Simulation summary

DFT (PBE) gives an ultrathin sheet of WPI (isotropic in-plane strain of +1.5%) a ⟨dNN⟩ of 2.580 Å, a thickness t measured between outermost atomic centres of 3.417 Å, a shortest W–X distance (X in the first shell) of 2.424 Å and a maximum distance from W to its first-shell neighbors of 2.424 Å.